Calculated properties

| compound | symmetry | case | theory | maximum host-atom displacement Δr_max [angstrom] |
|---|---|---|---|---|
| monoclinic Mg2V2O7 | C2/c | neutral oxygen vacancy (site 3 of 4), 44-atom supercell | r2SCAN | 0.307 |
| Ge5Si3C6 | P1 | neutral Ge interstitial, 28-atom cell | r2SCAN | 1.210 |
| monoclinic In3Al2NP4 | Cm | neutral lithium in an interstitial position, 30-atom supercell | r2SCAN | 0.125 |
| Ca2InBi5 | I4/mmm | neutral In interstitial, 32-atom cell | r2SCAN | 1.308 |